Calculations on a Si dangling bond (backed by three C) near the interface of SiO2 on 4H-SiC(11-20) (0.8 Å into the 4H-SiC from interface 1) with HISS (remark: one site in one model; the same calculation in HSE06 failed its lab check) yield a Fermi level above the 4H-SiC VBM at which charge states +1 and 0 have equal formation energy of 1.85 eV and a Fermi level above the 4H-SiC VBM at which charge states 0 and -1 have equal formation energy of 3.33 eV.